Computed values

- monoclinic TiSe2 (#11): mTASK density of states within about 0.4 eV of the Fermi level 0.192 states/eV per atom
- orthorhombic CrAu5 (#65): HSEsol magnetic moment 0.00 μB/atom